First-principles data

- BaMgZrSe4 [P4/nbm]: PBEsol bulk modulus 25 GPa
- tetragonal HfGaSe [P4/nmm]: r2SCAN energy of formation -1.0 eV per atom
- tetragonal ordered AlP0.5As0.5 [P-4m2]: PET-MAD-S 1.6 (machine-learned potential) volume 22 Å³ per atom
- tetragonal SnSe [I4/mmm], at 2 GPa: LDA (remark: without LO-TO splitting) top optical phonon 163 cm⁻¹
- rock-salt HfC [Fm-3m], +3% biaxial strain in the (111) plane: WC density of states within about 0.2 eV of the Fermi level 0.151 states/eV per atom, mean Fermi velocity 5.810 10⁵ m/s, energy relative to the unstrained cell 35.22 meV/atom, mean in-plane stress, positive in tension 14.63 GPa
- trigonal LaCu2InO4 [P-3m1], +3% biaxial strain in the (0001) plane: HSE06 lattice constant a 3.704 Å, lattice constant c 11.21 Å, density 5.546 g/cm³, mean distance to the nearest neighbour 1.949 Å, shortest distance from Cu to its first shell of neighbours 1.811 Å, longest distance from Cu to its first shell of neighbours 1.818 Å
- monoclinic ordered In0.25Ga0.75As [Pm]: r2SCAN volume 24 Å³ per atom
- tetragonal Ti4Ir [I4/m]: r2SCAN volume 16 Å³ per atom
- rhombohedral Ti2W3 [R-3m], +3% biaxial strain in the (0001) plane: SG4 density of states within about 0.2 eV of the Fermi level 1.189 states/eV per atom, energy relative to the unstrained cell 28.59 meV/atom, mean in-plane stress, positive in tension 9.432 GPa
- L10 MnPd [P4/mmm], +3% uniaxial strain along [001]: PET-OMat-S (machine-learned potential) (remark: doubtful: it relaxed to a cell whose proportions differ from the given one's by over 8%) highest zone-centre vibration of the computed cell 209.9 cm⁻¹, energy relative to the unstrained cell 1.020 meV/atom, uniaxial stress, positive in tension 0.741 GPa
- hexagonal ScAgO2 [P6_3/mmc], at 4 GPa: MS2 volume 13 Å³ per atom
- monoclinic LiSn2I5 [C2], +1% uniaxial strain along [100]: r2SCAN lowest optical phonon at the zone centre (negative if imaginary) 23.33 cm⁻¹, mean electronic relative permittivity 6.796, long-wavelength refractive index (mean over directions) 2.607